Calculated properties

rVV10 run on TaF₄ (space group I4/mmm, No. 139) finished: volume = 13 Å³/atom
DFT (LDA) run on Ba₂ZrPdO₆ (space group Fm3̄m, No. 225) (remark: doubtful) finished: hole mass (harmonic mean over directions) = 2.355 m_e
PET-MAD-S 1.6 (machine-learned potential) run on Mg₆Pd₂Zn (space group P3̄m1, No. 164) finished: energy of formation = -0.4 eV/atom
r2SCAN+SOC run on In₇SnPb (space group P312, No. 149) finished: density of states within about 0.4 eV of the Fermi level = 0.445 states/eV per atom, energy of mixing from In7Sn2 and In7Pb2 in the P-31m structure = 2.061 meV/atom
DFT-r2SCAN run on MgGePAs (space group I212121) finished: volume = 23 Å³/atom
DFT-HSE06 run on Si2CGe (space group I-42d), -2.25% biaxial strain in the (001) plane, other dimensions held finished: calculated band gap = 1.3 eV
HSEsol run on BeZn₂Te₃ (space group P3m1, No. 156), at 2 gigapascals (remark: without LO-TO splitting) finished: top optical phonon = 497 cm-1
DFT-r2SCAN run on TiAuIn (space group F4̄3m, No. 216) finished: calculated smallest direct gap = 0.958 eV
MACE-MPA-0+D3(BJ) (machine-learned potential) run on LiAgGa₂Se₄ (space group I4̄, No. 82) finished: energy of formation = -0.7 eV/atom
DFT-PBEsol run on CoPS (space group Pmn2₁, No. 31), ε_[100] = +1%, uniaxial (remark: without LO-TO splitting) finished: top optical phonon = 462 cm-1
DFT-PBEsol run on BaRuNiGe₂ (space group I4̄m2, No. 119) finished: density of states within about 0.2 eV of the Fermi level = 0.342 states/eV per atom, shear modulus (Hill average) = 40.93 GPa, Young's modulus (Hill average) = 103.2 GPa, elastic constant C11 = 141.4 GPa, elastic constant C12 = 61.38 GPa, elastic constant C13 = 55.31 GPa
PBEsol+DMFT run on ZrNb₃C₄ (space group Pm3̄m, No. 221) finished: largest lasting moment of a d shell in the paramagnet = 0.085 μB, largest instantaneous moment of a d shell = 1.651 μB, mass enhancement of the quasiparticles = 1.046
PET-OMat-S (machine-learned potential) run on Zr2MoWGe4Si4 (space group C222) finished: bulk modulus = 144 GPa
GAM run on Al₅P₂AsSb₂ (space group I4̄m2, No. 119) finished: shear modulus (Hill average) = 39.78 GPa, Young's modulus (Hill average) = 98.08 GPa, elastic constant C11 = 122.1 GPa, elastic constant C12 = 20.45 GPa, elastic constant C13 = 41.81 GPa
DFT-HSE06 run on Pt₄GeSi (space group P4/mmm, No. 123) finished: bulk modulus = 212 GPa
HISS run on LuScTe₂BrCl (space group Pmm2, No. 25), biaxially strained by -3% in the (001) plane finished: calculated smallest direct gap = 1.592 eV
r2SCAN+D3(BJ) run on Al₂B (space group P3̄m1, No. 164) finished: density of states within about 0.2 eV of the Fermi level = 0.391 states/eV per atom, mean Fermi velocity = 9.305 10⁵ m/s
DFT-PBEsol run on Ti₂TaMo₃ (space group Cmmm, No. 65), ε_[100] = +1%, uniaxial finished: volume = 16 Å³/atom
PBEsol+SOC run on YbCo2 (space group Fd-3m), +3% biaxial strain in the (001) plane, other dimensions held (remark: 4f levels left out) finished: calculated band gap = 0.0 eV
DFT-PBEsol run on CsMgAgSe₂ (space group Cmme, No. 67) finished: mean electronic relative permittivity = 5.168, long-wavelength refractive index (mean over directions) = 2.273
DFT-PBEsol run on In₅NP₂As₂ (space group R3m, No. 160), biaxially strained by -1.6% in the (0001) plane finished: energy relative to the unstrained cell = 4.890 meV/atom, mean in-plane stress, positive in tension = -2.067 GPa
DFT-HSE06 run on AgAu₂Cu₅ (space group Cmmm, No. 65) finished: energy of formation = 0.0 eV/atom
DFT-PBEsol run on Ni₆TaSb (space group Cmmm, No. 65) finished: elastic Debye temperature = 393.1 K
LDA+U+SOC run on ScMnCo4 (space group F-43m) finished: net moment = 1.3 μB/atom
PET-MAD-S 1.6 (machine-learned potential) run on TiPd₂ (space group I4/mmm, No. 139), ε_[001] = -1%, uniaxial finished: lowest optical phonon at the zone centre (negative if imaginary) = 138.5 cm⁻¹
MACE-MPA-0 (machine-learned potential) run on Mg₄ZnS₄Se (space group R3m, No. 160) finished: lowest optical phonon at the zone centre (negative if imaginary) = 41.06 cm⁻¹
DFT-HSE06 run on ZrCu₂Al (space group P6₃/mmc, No. 194) finished: density of states within about 0.2 eV of the Fermi level = 0.264 states/eV per atom
DFT-PBEsol run on BaTa₂Se₆ (space group P3̄1m, No. 162) (remark: doubtful) finished: hole mass (harmonic mean over directions) = 0.387 m_e
DFT-HSE06 run on Hf3ZrC4 (space group Pmmm), on the lattice of Hf3TaC4 finished: density of states within about 0.2 eV of the Fermi level = 0.089 states/eV per atom
HISS run on CGeSi₆ (space group Cm, No. 8) (remark: doubtful) finished: calculated smallest direct gap = 0.762 eV
DFT-HSE06 run on LaYCu₂O₄ (space group P3̄m1, No. 164) finished: calculated smallest direct gap = 4.028 eV
SevenNet-0 (machine-learned potential) run on AgGaSnO₄ (space group I4̄, No. 82) finished: volume = 17 Å³/atom